With DFT (r2SCAN), we obtain for hexagonal Ca3Ag3As2P in P-62m a density of 5.504 g/cm³, a mean distance to the nearest neighbour of 2.809 Å, a lattice constant a of 7.157 Å, a lattice constant c of 4.249 Å, a mean distance from As to its 9 nearest neighbours of 2.944 Å and a mean distance from P to its 9 nearest neighbours of 2.808 Å.
Calculations on SrRhAuGa2 in P4/nmm with DFT (r2SCAN) yield a density of states within about 0.4 eV of the Fermi level of 0.377 states/eV per atom.
With r²SCAN+rVV10, we obtain for Mn_{Ir} (next to 8 Ir and 4 Rh) in tetragonal VIr6Rh in P4/mmm (1 out of 24) a density of states within about 0.4 eV of the Fermi level of 0.847 states/eV per atom, a spin polarisation near the Fermi level of 1.73 %, a net spin moment of the cell of 3.862 μB and a largest spin moment on one atom of 3.670 μB.
With rVV10, we obtain for neutral V_{Se} (site 1 of 3) in trigonal TiPtSe3Te in P3m1 (24-atom cell, chemical potentials of the pure elements) a formation energy of 2.4 eV.
Calculations on the (11-20) surface of hexagonal TiCuAl in P-6m2 (10.5 Å thick film) with DFT (LDA) yield a work function of 4.6 eV.
Calculations on the (101) surface of tetragonal Mn2Co4Ga2C in I4/mmm (4.2 Å thick film) with DFT (PBEsol) yield a surface energy of 2.2 J/m².
With hybrid DFT (HSE06), we obtain for trigonal RhCo3Ni2 in P3m1 a net magnetic moment of 1.3 μB per atom.
With DFT (PBEsol), we obtain for the (100) surface of tetragonal Sr5Se4Te in I4/m (5.0 Å thick film) a calculated band gap of 2.5 eV.
With DFT (PBEsol), we obtain for neutral V_{Pt} (next to 8 Mo and 4 W) in tetragonal W3Mo3Pt2 in P-4m2 (32-atom cell, chemical potentials of the pure elements) a formation energy of 4.4 eV.
Calculations on neutral V_{S} in tetragonal ScAsS in P4/nmm (48-atom cell, chemical potentials of the pure elements) with hybrid DFT (HSE06) (remark: doubtful: it includes the strain energy of another functional's geometry) yield a formation energy of 3.5 eV.
Calculations on Mn_{Cr} in tetragonal V3Cr in P4/mmm (1 out of 8) with hybrid DFT (HSE06) yield a density of states within about 0.4 eV of the Fermi level of 0.956 states/eV per atom.
Calculations on a neutral Pt-on-Cu antisite in PtPd4Cu4 in I4/mmm (27-atom cell) with hybrid DFT (HSE06) yield a density of states within about 0.4 eV of the Fermi level of 0.487 states/eV per atom.
With hybrid DFT (HSE06), we obtain for Ni_{Si} in Mn5Si3-type Y5Si3 (1 out of 12) a density of states within about 0.4 eV of the Fermi level of 0.500 states/eV per atom.
Calculations on neutral V_{Ag} in orthorhombic K4Ag2SbBi in Amm2 (32-atom cell, chemical potentials of the pure elements) with MACE-MPA-0 (machine-learned potential) yield a formation energy of 0.8 eV.
Calculations on TaTiPtAl3 in P63mc with EAM (force field) (remark: doubtful: it relaxed to a cell whose proportions differ from the given one's by over 8%) yield a shear modulus (Hill average) of 24.07 GPa, a Young's modulus (Hill average) of 67.57 GPa, a highest zone-centre vibration of the computed cell of 428.1 cm⁻¹, an energy of mixing from Ta2PtAl3 and Ti2PtAl3 in the P63/mmc structure of 25.11 meV/atom, a Poisson's ratio (Hill average) of 0.404 and a longitudinal speed of sound in a polycrystal of 4.214 km/s.
With MVS, we obtain for neutral Ga_{Ir} in tetragonal BaIrPtGa2 in P4/nmm (cell size N_atoms = 30) a density of states within about 0.4 eV of the Fermi level of 0.444 states/eV per atom.